Computed values

Formula	Space group	Case	Theory	Remark	Result
ZnO	-	defect pair of a missing Zn atom and a substitutional In impurity at the Zn site, spin magnetic moments of 2 and 1 μB in charge states +1 and 0, respectively	r2SCAN + one-dimensional multiphonon theory with HSE06 coupling	one charge would lose its carrier to a band; depends on the cell's size; such values missed their lab check badly, and real capture can be far faster	hole-capture cross section of the 0 charge state at room temperature, direct multiphonon process 2.5e-17 cm²
monoclinic Ga2O3	-	substitutional Na impurity at the Ga site, Ga site type: 6 × O at mean 2.00 Å, spin polarization 1 μB at q = +1 and 0 μB at q = 0	HSE06 + one-dimensional multiphonon theory	the carrier changes its orbital on the way; the host also self-traps holes; from an extrapolated curve; near or past the s-wave limit, so it only shows fast capture; such values missed their lab check badly, and real capture can be far faster	hole-capture cross section of the 0 charge state at room temperature, direct multiphonon process 2e-14 cm²; hole-capture cross section of the 0 charge state at 150 K, direct multiphonon process 3.1e-14 cm²; hole-capture cross section of the 0 charge state at 450 K, direct multiphonon process 1.4e-14 cm²; direct multiphonon hole capture coefficient at room temperature for the defect in charge state 0 1.2e-07 cm³/s; activation energy of the hole capture cross section near 300 K for charge state 0 -0.02 eV
rutile TiO2	No. 136	substitutional Ir impurity at the Ti site, spin magnetic moments of 1 and 0 μB in charge states 0 and -1, respectively	HSE06 + one-dimensional multiphonon theory	depends on the cell's size; depends on where the coupling is taken; such values missed their lab check badly, and real capture can be far faster	direct non-radiative multiphonon capture cross-section for electrons at room temperature, defect initially in charge state 0 3.6e-19 cm²; direct non-radiative multiphonon capture cross-section for electrons at 150 K, defect initially in charge state 0 2e-19 cm²; direct non-radiative multiphonon capture cross-section for electrons at 450 K, defect initially in charge state 0 7.2e-19 cm²; Cn (300 K, direct multiphonon capture, defect charge q = 0 before capture) 4.4e-12 cm³/s; thermal activation energy of σn near 300 K, electron capture at q = 0 0.04 eV
4H-SiC	No. 186	defect pair of a C interstitial and a C interstitial, spin magnetic moments of 0 and 1 μB in charge states +2 and +1, respectively	r2SCAN + one-dimensional multiphonon theory with HSE06 coupling	such values missed their lab check badly, and real capture can be far faster	hole-capture cross section of the +1 charge state at room temperature, direct multiphonon process 1.5e-19 cm²
InGaZnO4	No. 10	defect pair of an O interstitial and a substitutional Al impurity at the Zn site, ordered cation arrangement, net magnetization 1 μB (q = 0), 0 μB (q = -1)	DD-r2SCAN + one-dimensional multiphonon theory with HSE06 coupling	one charge is never the lowest (negative U); depends on where the coupling is taken; such values missed their lab check badly, and real capture can be far faster	direct non-radiative multiphonon capture cross-section for electrons at room temperature, defect initially in charge state 0 3.4e-16 cm²
beta-Si3N4	P63/m	Mg on Si's site next to Ti on Si's site, net spin 0 μB at charge -2 and 1 μB at charge -3	HISS + one-dimensional multiphonon theory with HSE06 coupling	the pair isn't bound at some charges; the repulsion is overstated; such values missed their lab check badly, and real capture can be far faster	direct non-radiative multiphonon capture cross-section for electrons at room temperature, defect initially in charge state -2 1.3e-20 cm²
monoclinic HfO2	No. 14	defect pair of a missing O atom and a substitutional Si impurity at the Hf site, 3-coordinate O site, mean O–Hf bond length 2.08 Å, spin-only moments 1 μB (charge +1) and 0 μB (charge 0), charge +1 in a higher-lying local minimum	r2SCAN + one-dimensional multiphonon theory with HSE06 coupling	one charge is never the lowest (negative U); the host also self-traps holes; depends on where the coupling is taken; such values missed their lab check badly, and real capture can be far faster	hole-capture cross section of the 0 charge state at room temperature, direct multiphonon process 1.6e-19 cm²
α-quartz SiO2	-	defect pair of a missing O atom and a substitutional Ge impurity at the Si site, μ_tot(q = +1) = 1 μB, μ_tot(q = 0) = 0 μB, q = 0 in a metastable atomic configuration	HSE06 + one-dimensional multiphonon theory	one charge is never the lowest (negative U); other routes probably dominate; such values missed their lab check badly, and real capture can be far faster	direct non-radiative multiphonon capture cross-section for electrons at room temperature, defect initially in charge state +1 5.4e-23 cm²; direct non-radiative multiphonon capture cross-section for electrons at 150 K, defect initially in charge state +1 3.5e-24 cm²; direct non-radiative multiphonon capture cross-section for electrons at 450 K, defect initially in charge state +1 9.9e-22 cm²; Cn (300 K, direct multiphonon capture, defect charge q = +1 before capture) 9e-16 cm³/s; thermal activation energy of σn near 300 K, electron capture at q = +1 0.16 eV
bixbyite In2O3	-	defect pair of a missing O atom and a substitutional Sn impurity at the In site, In site type: 6 × O at mean 2.19 Å, spin polarization 1 μB at q = +2 and 0 μB at q = +1	HISS + one-dimensional multiphonon theory with HSE06 coupling	one charge is never the lowest (negative U); the pair isn't bound at some charges; from an extrapolated curve; near or past the s-wave limit, so it only shows fast capture; such values missed their lab check badly, and real capture can be far faster	direct non-radiative multiphonon capture cross-section for electrons at room temperature, defect initially in charge state +2 8.3e-12 cm²
GaN	-	defect pair of a missing N atom and a substitutional Mn impurity at the Ga site, spin magnetic moments of 5 and 4 μB in charge states 0 and -1, respectively	HSE06 + one-dimensional multiphonon theory	other routes probably dominate; such values missed their lab check badly, and real capture can be far faster	direct non-radiative multiphonon capture cross-section for electrons at room temperature, defect initially in charge state 0 8.2e-19 cm²; direct non-radiative multiphonon capture cross-section for electrons at 150 K, defect initially in charge state 0 8.3e-20 cm²; direct non-radiative multiphonon capture cross-section for electrons at 450 K, defect initially in charge state 0 2e-18 cm²; Cn (300 K, direct multiphonon capture, defect charge q = 0 before capture) 2.1e-11 cm³/s; thermal activation energy of σn near 300 K, electron capture at q = 0 0.07 eV
zinc-blende GaAs	F-43m	vacancy of As next to interstitial H, net spin 0 μB at charge 0 and 1 μB at charge -1, in a metastable form at charge 0 and -1	HSE06 + one-dimensional multiphonon theory	one charge is never the lowest (negative U); such values missed their lab check badly, and real capture can be far faster	direct non-radiative multiphonon capture cross-section for electrons at room temperature, defect initially in charge state 0 3.9e-16 cm²; direct non-radiative multiphonon capture cross-section for electrons at 150 K, defect initially in charge state 0 8.3e-17 cm²; direct non-radiative multiphonon capture cross-section for electrons at 450 K, defect initially in charge state 0 5.7e-16 cm²; Cn (300 K, direct multiphonon capture, defect charge q = 0 before capture) 1.9e-08 cm³/s; thermal activation energy of σn near 300 K, electron capture at q = 0 0.03 eV
ordered Hf0.5Zr0.5O2	No. 7	substitutional Au impurity at the Hf site, spin magnetic moments of 0 and 1 μB in charge states +1 and 0, respectively	DD-r2SCAN + one-dimensional multiphonon theory with HSE06 coupling	the host also self-traps holes; near or past the s-wave limit, so it only shows fast capture; such values missed their lab check badly, and real capture can be far faster	hole-capture cross section of the 0 charge state at room temperature, direct multiphonon process 3.6e-14 cm²
GaP	-	substitutional As impurity at the Ga site, spin magnetic moments of 1 and 0 μB in charge states +1 and 0, respectively	r2SCAN + one-dimensional multiphonon theory with HSE06 coupling	other routes probably dominate; such values missed their lab check badly, and real capture can be far faster	hole-capture cross section of the 0 charge state at room temperature, direct multiphonon process 1.4e-24 cm²
α-Al2O3	-	substitutional N impurity at the O site, spin magnetic moments of 0 and 1 μB in charge states +3 and +2, respectively	DD-r2SCAN + one-dimensional multiphonon theory with HSE06 coupling	it has rearranged away from the named sites; a lower electronic state was found; the repulsion is overstated; such values missed their lab check badly, and real capture can be far faster	hole-capture cross section of the +2 charge state at room temperature, direct multiphonon process 1.8e-23 cm²
Si	-	defect pair of a substitutional Bi dopant and a substitutional Bi dopant, spin magnetic moments of 0 and 1 μB in charge states +2 and +1, respectively	HSE06 + one-dimensional multiphonon theory	one charge is never the lowest (negative U); the pair isn't bound at some charges; depends on the cell's size; from an extrapolated curve; other routes probably dominate; such values missed their lab check badly, and real capture can be far faster	direct non-radiative multiphonon capture cross-section for electrons at room temperature, defect initially in charge state +2 1.4e-23 cm²; direct non-radiative multiphonon capture cross-section for electrons at 150 K, defect initially in charge state +2 2.4e-24 cm²; direct non-radiative multiphonon capture cross-section for electrons at 450 K, defect initially in charge state +2 7e-23 cm²; Cn (300 K, direct multiphonon capture, defect charge q = +2 before capture) 3e-16 cm³/s; thermal activation energy of σn near 300 K, electron capture at q = +2 0.08 eV
rutile GeO2	P42/mnm	Ir on Ge's site, net spin 1 μB at charge 0 and 0 μB at charge -1	HSE06 + one-dimensional multiphonon theory	other routes probably dominate; such values missed their lab check badly, and real capture can be far faster	direct non-radiative multiphonon capture cross-section for electrons at room temperature, defect initially in charge state 0 1.9e-23 cm²; direct non-radiative multiphonon capture cross-section for electrons at 150 K, defect initially in charge state 0 2.6e-23 cm²; direct non-radiative multiphonon capture cross-section for electrons at 450 K, defect initially in charge state 0 1.5e-23 cm²; Cn (300 K, direct multiphonon capture, defect charge q = 0 before capture) 4.2e-16 cm³/s; thermal activation energy of σn near 300 K, electron capture at q = 0 -0.01 eV; hole-capture cross section of the -1 charge state at room temperature, direct multiphonon process 4.1e-22 cm²